Computed values

We ran r²SCAN on tetragonal Ga$_4$NAs$_2$Sb [I$\bar{4}$2m, No. 121] (remark: without LO-TO splitting) and found that its maximum zone-center phonon frequency (no LO-TO splitting) is 523 cm^-1.